Simulation summary

| crystal | symmetry | method | computed band gap [eV] |
|---|---|---|---|
| Pb2HfZrO6 (lead hafnium zirconium oxide) | #123 | PBE0@PBE | 4.20 |